YFe2GeSi in #107 was studied in DFT-r2SCAN, where its Y 4d PDOS per atom integrated over occupied states equals 2.3, its band center ε_4d − EF of occupied Y states equals -2.77 eV, its Fe 3d PDOS per atom integrated over occupied states equals 6.7, its band center ε_3d − EF of occupied Fe states equals -2.74 eV, its Ge 4s PDOS per atom integrated over occupied states equals 1.3 and its band center ε_4s − EF of occupied Ge states equals -9.42 eV.
Within r²SCAN+rVV10, La5PtSb2 in #55 is found to have a La 5d PDOS per atom integrated over occupied states of 2.2, a band center ε_5d − EF of occupied La states of -1.93 eV, a La 4f PDOS per atom integrated over occupied states of 0.1, a band center ε_4f − EF of occupied La states of -1.89 eV, a Pt 5d PDOS per atom integrated over occupied states of 8.7 and a band center ε_5d − EF of occupied Pt states of -3.89 eV.
Na3Ce2USe6 in C2/m was studied in r²SCAN+rVV10, where its Ce 5d PDOS per atom integrated over occupied states equals 1.8, its Ce 4f PDOS per atom integrated over occupied states equals 1.2, its VBM-referenced center of mass of the occupied Ce 4f partial DOS equals -0.48 eV, its U 6d PDOS per atom integrated over occupied states equals 2.0, its U 5f PDOS per atom integrated over occupied states equals 3.1 and its VBM-referenced center of mass of the occupied U 5f partial DOS equals -0.25 eV.
Ga2GeSe4 in Cccm was studied in DFT-r2SCAN, where its Se 4p PDOS per atom integrated over occupied states equals 4.4 and its VBM-referenced center of mass of the occupied Se 4p partial DOS equals -2.23 eV.
Within DFT-r2SCAN, Mg2Pd4Cu3 in #12 is found to have a Pd 4d PDOS per atom integrated over occupied states of 9.6, a band center ε_4d − EF of occupied Pd states of -2.98 eV, a Cu 3d PDOS per atom integrated over occupied states of 9.8 and a band center ε_3d − EF of occupied Cu states of -2.56 eV.
Within r²SCAN+rVV10, SrAuCrTe3 in #11 is found to have an Au 5d PDOS per atom integrated over occupied states of 9.8, a band center ε_5d − EF of occupied Au states of -4.74 eV, a Cr 3d PDOS per atom integrated over occupied states of 4.8, a band center ε_3d − EF of occupied Cr states of -2.80 eV, a Te 5s PDOS per atom integrated over occupied states of 1.8 and a band center ε_5s − EF of occupied Te states of -11.75 eV.
Within DFT-r2SCAN, YScPt4Al2 in #187 is found to have an Y 4d PDOS per atom integrated over occupied states of 2.0, a band center ε_4d − EF of occupied Y states of -2.81 eV, a Sc 3d PDOS per atom integrated over occupied states of 1.7, a band center ε_3d − EF of occupied Sc states of -2.63 eV, a Pt 5d PDOS per atom integrated over occupied states of 9.0 and a band center ε_5d − EF of occupied Pt states of -3.65 eV.
Sc3CrC4 in #71 was studied in DFT-r2SCAN, where its Sc 3d PDOS per atom integrated over occupied states equals 1.8, its band center ε_3d − EF of occupied Sc states equals -3.00 eV, its Cr 3d PDOS per atom integrated over occupied states equals 4.9, its band center ε_3d − EF of occupied Cr states equals -2.50 eV, its C 2p PDOS per atom integrated over occupied states equals 3.4 and its band center ε_2p − EF of occupied C states equals -4.35 eV.
FeCu6Zn12 in #148 was studied in DFT-r2SCAN, where its Fe 3d PDOS per atom integrated over occupied states equals 6.9, its band center ε_3d − EF of occupied Fe states equals -2.86 eV, its Cu 3d PDOS per atom integrated over occupied states equals 9.8, its band center ε_3d − EF of occupied Cu states equals -3.49 eV, its Zn 3d PDOS per atom integrated over occupied states equals 10 and its band center ε_3d − EF of occupied Zn states equals -7.75 eV.
Within r²SCAN+U+rVV10, C2H7Cl2MnNO2 in #15 is found to have a N 2p PDOS per atom integrated over occupied states of 4.2, a VBM-referenced center of mass of the occupied N 2p partial DOS of -8.16 eV, a H 1s PDOS per atom integrated over occupied states of 0.5, a VBM-referenced center of mass of the occupied H 1s partial DOS of -6.81 eV, a Mn 3d PDOS per atom integrated over occupied states of 5.2 and a VBM-referenced center of mass of the occupied Mn 3d partial DOS of -2.53 eV.
Within DFT-r2SCAN, Y3MnS6 in Cmc21 is found to have an Y 4d PDOS per atom integrated over occupied states of 1.7, a Mn 3d PDOS per atom integrated over occupied states of 5.3, a VBM-referenced center of mass of the occupied Mn 3d partial DOS of -2.84 eV, a S 3p PDOS per atom integrated over occupied states of 4.8 and a VBM-referenced center of mass of the occupied S 3p partial DOS of -2.30 eV.
K3Na2BiF9 in P-3m1 was studied in DFT-r2SCAN, where its K 3p PDOS per atom integrated over occupied states equals 6.0, its VBM-referenced center of mass of the occupied K 3p partial DOS equals -11.04 eV, its Bi 6s PDOS per atom integrated over occupied states equals 1.5, its VBM-referenced center of mass of the occupied Bi 6s partial DOS equals -8.19 eV, its Bi 6p PDOS per atom integrated over occupied states equals 0.9 and its VBM-referenced center of mass of the occupied Bi 6p partial DOS equals -5.04 eV.
Within DFT-r2SCAN, ScHfPdAu in F-43m is found to have an Au 5d PDOS per atom integrated over occupied states of 9.5 and a band center ε_5d − EF of occupied Au states of -5.65 eV.
Lu2Cu2O5 in #33 was studied in DFT-r2SCAN, where its Lu 5d PDOS per atom integrated over occupied states equals 1.2, its VBM-referenced center of mass of the occupied Lu 5d partial DOS equals -3.83 eV, its Lu 4f PDOS per atom integrated over occupied states equals 14, its VBM-referenced center of mass of the occupied Lu 4f partial DOS equals -2.56 eV, its Cu 3d PDOS per atom integrated over occupied states equals 9.2 and its VBM-referenced center of mass of the occupied Cu 3d partial DOS equals -2.29 eV.
Within DFT-r2SCAN, VNi2Pt2 in C2/c is found to have a V 3d PDOS per atom integrated over occupied states of 3.8, a band center ε_3d − EF of occupied V states of -2.43 eV, a Ni 3d PDOS per atom integrated over occupied states of 8.8, a band center ε_3d − EF of occupied Ni states of -1.79 eV, a Pt 5d PDOS per atom integrated over occupied states of 8.9 and a band center ε_5d − EF of occupied Pt states of -4.09 eV.
C10H10F3NO7 in P-1 was studied in r²SCAN+rVV10, where its N 2p PDOS per atom integrated over occupied states equals 3.7, its VBM-referenced center of mass of the occupied N 2p partial DOS equals -4.99 eV, its F 2p PDOS per atom integrated over occupied states equals 5.2 and its VBM-referenced center of mass of the occupied F 2p partial DOS equals -5.28 eV.
CsTlIn2Br8 in #82 was studied in r²SCAN+rVV10, where its Cs 5p PDOS per atom integrated over occupied states equals 6.0, its VBM-referenced center of mass of the occupied Cs 5p partial DOS equals -6.23 eV, its Tl 6s PDOS per atom integrated over occupied states equals 2.0, its VBM-referenced center of mass of the occupied Tl 6s partial DOS equals -2.93 eV, its Tl 6p PDOS per atom integrated over occupied states equals 0.7 and its In 5s PDOS per atom integrated over occupied states equals 0.9.
Within DFT-r2SCAN, KFeS2 in #15 is found to have a K 3p PDOS per atom integrated over occupied states of 6.0, a VBM-referenced center of mass of the occupied K 3p partial DOS of -13.64 eV, a Fe 3d PDOS per atom integrated over occupied states of 6.3, a VBM-referenced center of mass of the occupied Fe 3d partial DOS of -3.65 eV, a S 3p PDOS per atom integrated over occupied states of 4.9 and a VBM-referenced center of mass of the occupied S 3p partial DOS of -2.55 eV.
La3Cu2Te7 in Ama2 was studied in r²SCAN+rVV10, where its La 5d PDOS per atom integrated over occupied states equals 2.0, its La 4f PDOS per atom integrated over occupied states equals 0.2, its band center ε_4f − EF of occupied La states equals -1.55 eV, its Cu 3d PDOS per atom integrated over occupied states equals 9.8, its band center ε_3d − EF of occupied Cu states equals -2.25 eV and its Te 5s PDOS per atom integrated over occupied states equals 1.7.
KPtUS3 in #63 was studied in DFT-r2SCAN, where its K 3p PDOS per atom integrated over occupied states equals 6.0, its band center ε_3p − EF of occupied K states equals -14.27 eV, its Pt 5d PDOS per atom integrated over occupied states equals 8.7, its band center ε_5d − EF of occupied Pt states equals -3.21 eV, its U 6d PDOS per atom integrated over occupied states equals 2.7 and its U 5f PDOS per atom integrated over occupied states equals 2.9.
Within r²SCAN+U, FeGaF6 in #148 is found to have a Fe 3d PDOS per atom integrated over occupied states of 5.5, a VBM-referenced center of mass of the occupied Fe 3d partial DOS of -4.98 eV, a Ga 4s PDOS per atom integrated over occupied states of 0.4, a VBM-referenced center of mass of the occupied Ga 4s partial DOS of -5.79 eV, a Ga 4p PDOS per atom integrated over occupied states of 0.5 and a VBM-referenced center of mass of the occupied Ga 4p partial DOS of -3.47 eV.
Cu3P4S3I3 in Pnma was studied in r²SCAN+rVV10, where its Cu 3d PDOS per atom integrated over occupied states equals 9.8, its VBM-referenced center of mass of the occupied Cu 3d partial DOS equals -1.96 eV, its P 3p PDOS per atom integrated over occupied states equals 3.2, its S 3p PDOS per atom integrated over occupied states equals 4.3, its I 5p PDOS per atom integrated over occupied states equals 5.5 and its VBM-referenced center of mass of the occupied I 5p partial DOS equals -2.83 eV.
Within r²SCAN+rVV10, Ca2N in #166 is found to have a N 2p PDOS per atom integrated over occupied states of 4.9 and a band center ε_2p − EF of occupied N states of -2.08 eV.
Y2NiSb in Pnma was studied in DFT-r2SCAN, where its Y 4d PDOS per atom integrated over occupied states equals 2.1, its band center ε_4d − EF of occupied Y states equals -2.20 eV, its Ni 3d PDOS per atom integrated over occupied states equals 8.9, its band center ε_3d − EF of occupied Ni states equals -1.94 eV, its Sb 5s PDOS per atom integrated over occupied states equals 1.5 and its band center ε_5s − EF of occupied Sb states equals -9.99 eV.